First-principles data

[r²SCAN] Y6Mg5Ag (space group Cmmm): colour CIELAB (L*) = 78, colour CIELAB (a*) = 2, colour CIELAB (b*) = 0.00, colour CIELAB (C*) = 2
[r2SCAN+rVV10] In2BiTe (space group Cmcm): mean Bader charge (In) = 0.54 e, mean Bader charge (Bi) = -0.37 e, mean Bader charge (Te) = -0.71 e
[r2SCAN+rVV10] C18H32Cl2N12O4Zn (space group P-1): elastic constant (C24) = -0.9 GPa, elastic constant (C25) = -2.8 GPa, elastic constant (C26) = -1.1 GPa, elastic constant (C34) = -0.4 GPa, elastic constant (C35) = -0.9 GPa, elastic constant (C36) = -0.7 GPa
[r2SCAN+rVV10] K3SrCe2S6 (space group C2/m): mean Bader basin volume (K) = 21.3 Å³, mean Bader basin volume (Sr) = 18.8 Å³, mean Bader basin volume (Ce) = 19.5 Å³, mean Bader basin volume (S) = 35.1 Å³
[r²SCAN] Sc4Mg3Rh (space group P4/mmm): magnetic moment = 0.00 μB/atom
[r²SCAN] Ti3P-type Ta3Si: states at Fermi level with spin-orbit coupling = 0.49 per eV per atom, cohesive energy with spin-orbit coupling = 7.29 eV/atom
[r²SCAN] Ca4Au3Ge (space group Pmm2): wavelength (dip in reflectance) = 450 nm, reflectance (dip in reflectance) = 38 %
[r2SCAN shifted to the HSE06 gap] LiZnF3 (space group R3c): refractive index at long wavelengths = 1.46, electronic permittivity = 2.14, refractive index at 589 nm = 1.47, birefringence at long wavelengths = 0.005, birefringence at 589 nm = 0.005, Abbe number = 97
[r2SCAN+rVV10] TlAsBr3 (space group C2/m): hole mass (at 8° from a) = 0.75 m_e, hole mass (along b) = 1.0 m_e, hole mass (at 8° from the normal to the ab plane) = 3.8 m_e
[r2SCAN+rVV10] Ra(PF6)2 (space group P1): hole density of states mass = 21 m_e, effective density of valence states at 300 K = 2.4e+21 per cm³, distance to the next valence band = 0.01 eV
[r²SCAN] NbNi7As2 (space group I4/mmm): width of hyperbolic range = 0.00 eV, mean interband ε2 from 800 to 2500 nm = 53
[r²SCAN] Sc2PdPt2Zn (space group Ibam): electrons per atom (filled shells, Sc 3d) = 1.7, band centre from the Fermi level (filled shells, Sc 3d) = -2.61 eV, electrons per atom (filled shells, Pd 4d) = 9.4, band centre from the Fermi level (filled shells, Pd 4d) = -2.98 eV, electrons per atom (filled shells, Pt 5d) = 9.1, band centre from the Fermi level (filled shells, Pt 5d) = -3.67 eV
[r²SCAN] In15Sn4Bi (space group P4/mmm): resistivity times mean free path along worst axis = 10.5 ×10⁻¹⁶ Ω m²
[r2SCAN+rVV10] Y8ZnTe4S3 (space group R-3m): resistivity times mean free path along worst axis = 42.8 ×10⁻¹⁶ Ω m²
[r²SCAN] MgPdSn (space group F-43m): reflectance (450 nm) = 14 %, reflectance (550 nm) = 85 %, reflectance (633 nm) = 89 %, reflectance (650 nm) = 90 %
[r²SCAN] Sc4RhIr (space group C2/c): electrons per atom (filled shells, Sc 3d) = 1.8, band centre from the Fermi level (filled shells, Sc 3d) = -2.12 eV, electrons per atom (filled shells, Rh 4d) = 8.4, band centre from the Fermi level (filled shells, Rh 4d) = -3.10 eV, electrons per atom (filled shells, Ir 5d) = 8.1, band centre from the Fermi level (filled shells, Ir 5d) = -3.09 eV
[r2SCAN+U+rVV10] Co3TeO8 (space group P2/c): largest spin moment within a sphere = 0.86 μB, best other order less best altermagnet = -3.5 meV per magnetic atom
[r²SCAN] Mg3Ga5 (space group Cmcm): permittivity at 633 nm (ε1) = 4.7, permittivity at 633 nm (ε2) = 52
[r²SCAN] Fe3Co (space group Pmma): permittivity at 633 nm (ε1) = -2.0, permittivity at 633 nm (ε2) = 19
[r²SCAN] VCoGa2 (space group P4/mmm): electrons per atom (filled shells, V 3d) = 4.0, band centre from the Fermi level (filled shells, V 3d) = -1.78 eV, electrons per atom (filled shells, Co 3d) = 8.0, band centre from the Fermi level (filled shells, Co 3d) = -1.88 eV, electrons per atom (filled shells, Ga 4s) = 1.0, band centre from the Fermi level (filled shells, Ga 4s) = -7.68 eV
[r2SCAN+rVV10] C5H4ClNO2 (space group P21/c): nearest neighbours (H–O) = 1.00 Å, nearest neighbours (H–N) = 1.05 Å, nearest neighbours (C–H) = 1.08 Å, nearest neighbours (C–O) = 1.27 Å, nearest neighbours (C–N) = 1.35 Å, nearest neighbours (C–Cl) = 1.71 Å
[r²SCAN] NiPt (space group P2/m): states at Fermi level with spin-orbit coupling = 0.75 per eV per atom, cohesive energy with spin-orbit coupling = 4.95 eV/atom
[r²SCAN] Sr3AlSn2 (space group Pnma): theoretical band gap = 0.00 eV
[r²SCAN] ordered BaMg0.5Zn0.5 (space group Fm-3m): states at the Fermi level per eV per atom of its element (Ba 5d) = 0.95, states at the Fermi level per eV per atom of its element (Zn 3d) = 0.004
[r²SCAN] SrFePuN3 (space group P21/m): electron effective mass = 7.70 m_e
[r²SCAN] ThAu2 (space group P6/mmm): formation energy = -0.78 eV/atom
[r²SCAN] La5Ir3In2 (space group I213): permittivity at 633 nm (ε1) = 6.2, permittivity at 633 nm (ε2) = 14
[r2SCAN+U+rVV10] GaTiI4 (space group C2/m): nearest neighbours (Ti–I) = 2.77 Å, nearest neighbours (Ga–I) = 3.12 Å
[r²SCAN] Mg3Pt12In (space group P4/mmm): electrons per atom (filled shells, Pt 5d) = 9.0, band centre from the Fermi level (filled shells, Pt 5d) = -3.27 eV, electrons per atom (filled shells, In 5s) = 1.2, band centre from the Fermi level (filled shells, In 5s) = -6.27 eV, electrons per atom (filled shells, In 5p) = 2.1, band centre from the Fermi level (filled shells, In 5p) = -4.73 eV
[r²SCAN] Ta3Ga2N (space group P4132): states at the Fermi level = 0.26 per eV per atom
[r2SCAN+rVV10] LaPdSb (space group P63/mmc): permittivity at 633 nm (ε1) = 0.66, permittivity at 633 nm (ε2) = 20
[r2SCAN+rVV10] HgFeCl14 (space group C2): electron effective mass = 18.00 m_e